Fe2PtNi in P2/m, -0.75% biaxial strain in the (001) plane / PBE / lattice parameter along the a axis: 4.433 Å / unit-cell parameter b: 2.643 Å / lattice constant c: 4.540 Å / theoretical density: 12.01 g/cm3 / average distance from each atom to its closest neighbor: 2.580 Å / minimum first-shell coordination distance d$_{min}$ of Fe: 2.580 Å
As1 In6 Sb5 in P3m1, trigonal, biaxially strained by +1% in the (0001) plane / PBEsol / calculated VBM–CBM gap: 0.00 eV
manganese iridium platinum boride (Mn$_2$Ir$_3$Pt$_3$B$_2$) in P4mm, tetragonal / PBEsol / net spin moment: 0.98 μB per atom
lead ruthenium oxide (PbRuO$_3$) in Pm$\bar{3}$m, cubic / r2SCAN / density of states N(E) averaged over approximately E$_F$ ± 0.2 eV: 0.273 states/eV per atom / spin polarisation in the vicinity of the Fermi level: -53.04 % / maximum local spin moment: 1.177 μB
copper antimonide (Cu$_2$Sb) in P4/nmm, tetragonal / LDA / density of states N(E) averaged over approximately E$_F$ ± 0.2 eV: 0.297 states/eV per atom
intermetallic TiAl in P4/mmm, tetragonal, with the lattice vectors of MnAl / PET-OMat-S (machine-learned potential) / bulk modulus B: 227 GPa [lab value: unstrained TiAl (γ, P4/mmm): bulk modulus = 111 GPa]
intermetallic TaAl in P4/mmm, tetragonal, uniaxially strained by +2% along [001] / PBE / E$_{strain}$: 3.701 meV per atom / uniaxial stress (+ tensile, − compressive): 3.706 GPa
ScZnTlC2 in P-4m2 / PBE (remark: doubtful) / density of states N(E) averaged over approximately E$_F$ ± 0.2 eV: 0.238 states/eV per atom
B8 AlAs, at p = 4 GPa / PBEsol (remark: doubtful) / mean carrier speed at the Fermi energy: 6.661 10⁵ m/s
Cd1 S2 Te2 Zn3 in P$\bar{4}$m2, tetragonal / LDA / volume: 24.4 Å^3/atom
CuO in P63/mmc, +2% biaxial strain in the (0001) plane / PBE+D3(BJ) (remark: doubtful) / density of states N(E) averaged over approximately E$_F$ ± 0.4 eV: 1.023 states/eV per atom
intermetallic Pt$_2$Co$_3$Ni$_3$ in P4mm, tetragonal / PBE / net spin moment: 0.99 μB per atom
Ge3 Hf1 O8 in C2/m, monoclinic, with the lattice vectors of HfTi$_3$O$_8$ / PBEsol / average distance from each atom to its closest neighbor: 1.945 Å / ⟨d⟩ from the Ge site to its 6 NNs: 1.959 Å
intermetallic Cu$_4$In$_3$Sn in Pmm2, orthorhombic, uniaxially strained by -2.4% along [001] / PBE / density of states N(E) averaged over approximately E$_F$ ± 0.2 eV: 0.344 states/eV per atom / uniaxial stress (+ tensile, − compressive): -2.233 GPa
Pb7 Se1 Te6 in C2/m, monoclinic / r2SCAN (remark: doubtful) / m$_e$*: 0.18 m_e
L11 NiCu in R-3m / PBE / theoretical density: 8.961 g/cm3 / average distance from each atom to its closest neighbor: 2.514 Å / lattice parameter along the a axis: 2.514 Å / lattice constant c: 12.42 Å / ⟨d⟩ from the Cu site to its 12 NNs: 2.521 Å